Q: What does r2SCAN+D3(BJ) give for Al$_{2}$Ge$_{4}$O$_{11}$ (#2)?
A: The harmonic average of the effective mass of holes over crystal directions is 3.293 m0.

Task: estimate the DFT-PBE result for Li$_{2}$ZrMoO$_{6}$ (#146) (+3% shear, axes [11$\bar{2}$0] and [0001]) (remark: doubtful).
Answer: harmonic average of the effective mass of holes over crystal directions 2.269 m0

Q: What does LAK give for NaAgCl2 (R-3m) (remark: doubtful)?
A: The harmonic average of the effective mass of holes over crystal directions is 1.832 m0.

Q: What does DFT-PBE give for Ge$_{3}$Si$_{13}$ (#8) (+1.6% isotropic strain within the (001) plane)?
A: The harmonic average of the effective mass of holes over crystal directions is 0.185 m0, the E$_{strain}$ is 5.743 meV/atom and the avg. in-plane stress (+ = tension) is 2.686 GPa.

Q: What does PBE+D3(BJ) give for Hf$_{2}$S$_{3}$Se (#156) (+1.12% shear, axes [0001] and [11$\bar{2}$0])?
A: The harmonic average of the effective mass of holes over crystal directions is 0.303 m0, the E$_{strain}$ is 0.084 meV/atom and the τ is 0.095 GPa.

Q: What does DFT-PBEsol give for GaAl6SbAs6 (Cm) (remark: doubtful)?
A: The harmonic average of the effective mass of holes over crystal directions is 0.360 m0.

Q: What does DFT-PBEsol give for Ge3Si3N8 (P-6) (-1.5% biaxial strain in the (0001) plane) (remark: doubtful)?
A: The harmonic average of the effective mass of holes over crystal directions is 1.354 m0 and the E$_{strain}$ is 7.777 meV/atom.

Q: What does revPBE give for Y$_{3}$BiO$_{4}$Se$_{2}$ (#38) (biaxially strained by +1% in the (010) plane, cell otherwise fixed) (remark: doubtful: the k-points may have missed a band edge, or a crossing of bands)?
A: The harmonic average of the effective mass of holes over crystal directions is 0.725 m0.